formula; symmetry; system; functional; energy relative to the unstrained cell [meV/atom]; mean in-plane stress, positive in tension [GPa]
ordered Sn0.125Si0.875; R3, rhombohedral; +3% (0001) biaxial strain; HSE; 17.27; 4.632